DFT results

Pd2PtAg (Cmmm, No. 65) was studied in r²SCAN, where its electron phonon coupling lambda equals 0.28, its three lowest branches share of lambda equals 50 %, its superconducting temperature equals 0.00 K, its superconducting temperature anisotropic equals 0.00 K, its Sommerfeld coefficient with phonon enhancement equals 12 mJ/(K² mol of formula units) and its states of both spins at Fermi level equals 1.02 per eV per atom.
Nb4NiP (P4/mcc) was studied in r²SCAN, where its electron phonon coupling lambda equals 0.53, its three lowest branches share of lambda equals 15 %, its superconducting temperature equals 2.0 K, its superconducting temperature anisotropic equals 2.2 K, its superconducting temperature by McMillan's formula equals 2.2 K and its superconducting temperature by Allen and Dynes formula equals 2.2 K.
Within r²SCAN, YMg2 Laves phase is found to have an electron phonon coupling lambda of 0.36, a three lowest branches share of lambda of 20 %, a superconducting temperature of 0.10 K, a superconducting temperature anisotropic of 0.12 K, a superconducting temperature by McMillan's formula of 0.12 K and a superconducting temperature by Allen and Dynes formula of 0.12 K.
Within r²SCAN, YPt2In (P63/mmc, No. 194) is found to have an electron phonon coupling lambda of 0.44, a three lowest branches share of lambda of 18 %, a superconducting temperature of 0.39 K, a superconducting temperature anisotropic of 0.44 K, a superconducting temperature by McMillan's formula of 0.45 K and a superconducting temperature by Allen and Dynes formula of 0.46 K.
NaTl-type LiGa was studied in r²SCAN, where its electron phonon coupling lambda equals 0.22, its three lowest branches share of lambda equals 42 %, its superconducting temperature equals 0.00 K, its superconducting temperature anisotropic equals 0.00 K, its Sommerfeld coefficient with phonon enhancement equals 0.66 mJ/(K² mol of formula units) and its states of both spins at Fermi level equals 0.11 per eV per atom.
VSiAs (P4/nmm, No. 129) was studied in r²SCAN, where its electron phonon coupling lambda equals 0.10, its three lowest branches share of lambda equals 17 %, its superconducting temperature equals 0.00 K, its superconducting temperature anisotropic equals 0.00 K, its Sommerfeld coefficient with phonon enhancement equals 1.2 mJ/(K² mol of formula units) and its states of both spins at Fermi level equals 0.16 per eV per atom.
HfAuGa (P-6m2, No. 187) was studied in PBEsol with spin–orbit coupling, where its electron phonon coupling lambda equals 0.30, its three lowest branches share of lambda equals 30 %, its superconducting temperature equals 0.00 K, its superconducting temperature anisotropic equals 0.00 K, its Sommerfeld coefficient with phonon enhancement equals 3.1 mJ/(K² mol of formula units) and its states of both spins at Fermi level equals 0.34 per eV per atom.
Within PBEsol, Fe7Al2 (P-3m1, No. 164) is found to have an electron phonon coupling lambda (carriers by spin, minority) of 0.66 and a transport electron phonon coupling (carriers by spin, minority) of 0.63.